Simulation summary

| crystal | case | method | remark | log10 of the rate constant in s⁻¹ for reaction from the adsorbed state at 25 °C | log10 of the rate constant in s⁻¹ for reaction from the adsorbed state at 250 °C | log10 of the rate constant in s⁻¹ for reaction from the adsorbed state at 600 °C |
|---|---|---|---|---|---|---|
| α-quartz SiO2(10-10) with a vicinal silanol density of 7.6 nm⁻² | etch step (*O)2SiF2 + HF(g) + NH3(g) → (*O)SiF3 + *OH + NH3(g) (HF breaking the Si-O back bond, with NH3 as the proton's relay; once the site has reacted with 1 HF), supercell cross-section 1.31 nm² | transition-state theory on RPBE//r2SCAN+rVV10 | r2SCAN+rVV10 missed its lab check on barriers; a lower path may exist; a proton is already shared or passed in the adsorbed state | -5.2 | 2.7 | 6.9 |
| β-Si3N4(0001) with 6.0 NH2 and 6.0 NH per nm² | etch step (*N)2(*NH)Si(OCH3) + HF(g) + H2O(g) → (*N)2(*NH)SiF + CH3OH(g) + H2O(g) (HF replacing OCH3, with H2O as the proton's relay), 1.50 nm² cell | transition-state theory on HSE06-D3(BJ)//r2SCAN+rVV10 | r2SCAN+rVV10 missed its lab check on barriers; a lower path may exist; a proton is already shared or passed in the adsorbed state | -22.7 | -8.3 | -0.7 |